Simulation summary

We ran r²SCAN on the Mössbauer hyperfine parameters of 155Gd in Gd-Ni compound Gd3Ni2 [C2/m] and found that its average Mössbauer isomer shift (IS) referenced to a source in a matrix of SmPd3 is 0.06 mm/s.
When the 155Gd Mössbauer spectrum of Gd5Sb3 [P63/mcm] is calculated with r²SCAN+rVV10, the average Mössbauer isomer shift (IS) referenced to a source in a matrix of SmPd3 is 0.48 mm/s.
We ran r²SCAN on the 155Gd Mössbauer spectrum of Gd2Ge2O7 [P1] and found that its average Mössbauer isomer shift (IS) referenced to a source in a matrix of SmPd3 is 0.57 mm/s.
When the Mössbauer hyperfine parameters of 155Gd in Gd3OsO7 (gadolinium osmium oxide) [Amm2] is calculated with r²SCAN, the average Mössbauer isomer shift (IS) referenced to a source in a matrix of SmPd3 is 0.55 mm/s.